Simulation summary

Compound & Space group & Theory & CIE L* & a* & CIELAB b* & Chroma C* \\
\hline
ScSn₅ & Cmmm, no. 65 & r2SCAN & 89 & 0.00 & 2 & 2 \\
YCoBN & P4/nmm & r2SCAN & 69 & 3 & 0.00 & 3 \\
Mg2Cu2In & C2/m & r2SCAN & 83 & -1 & -7 & 7 \\
Sc3Hf4Zr & Pmm2 & r2SCAN & 78 & -1 & 0.00 & 1 \\
RuPdPt₂ & P4/mmm, no. 123 & r2SCAN & 90 & 0.00 & 2 & 2 \\
Lu₃BC₃ & Cmcm, no. 63 & r2SCAN & 64 & 2 & 5 & 5 \\
CaLa2Ru6P6 & Immm & r2SCAN & 72 & 2 & -3 & 3 \\
ScRuPdAl & P4mm, no. 99 & r2SCAN & 75 & 5 & 8 & 10 \\
SrZn₂GaAl & Imm2, no. 44 & r2SCAN & 79 & -6 & -2 & 6 \\
BaCuAs₂ & Cmcm, no. 63 & r2SCAN & 68 & 5 & 4 & 6 \\
ZrRhPdAl & F4̄3m, no. 216 & r2SCAN & 68 & 3 & -4 & 5 \\
SrRh₃Ge₂ & Imma, no. 74 & r2SCAN & 80 & -3 & 10 & 10 \\